{"compound": "SSe7Sn4", "space_group": "Cm, no. 8", "method": "LDA", "remark": "doubtful: it includes the strain energy of another functional's geometry", "ΔEf [eV per atom]": -0.34}
{"compound": "As2CaNi2Y", "space_group": "P-3m1, no. 164", "method": "vdW-DF-C09", "remark": "doubtful: it includes the strain energy of another functional's geometry", "ΔEf [eV per atom]": -0.97}
{"compound": "Ba2GaNbO6", "space_group": "Fm-3m, no. 225", "method": "LDA", "ΔEf [eV per atom]": -3.13}
{"compound": "As2Li4Zn", "space_group": "R-3m, no. 166", "method": "r²SCAN", "ΔEf [eV per atom]": -0.68}